{"formula": "CoSi2", "sg": "Fm-3m", "case": "cubic fluorite, shear plane (110), shear direction [1-10], all other σij = 0", "xc": "r2SCAN", "remark": "past the first instability in r2SCAN", "strain perpendicular to the slip plane at a shear strain of 21% [%]": 2.0, "strain perpendicular to the slip plane at a shear strain of 24.5% [%]": 2.5, "strain perpendicular to the slip plane at a shear strain of 28% [%]": 3.0, "strain perpendicular to the slip plane at a shear strain of 31.5% [%]": 3.6, "strain perpendicular to the slip plane at a shear strain of 35% [%]": 4.4, "strain perpendicular to the slip plane at a shear strain of 38.5% [%]": 5.2}